Simulation summary

monoclinic nickel diphosphide (C2/c, #15) by DFT-HSE06 -> band gap by HSE06 1.21 eV; vs measured: band gap 0.5 eV (monoclinic, polycrystal, thermal gap, extrapolated to 0 K, resistivity versus temperature)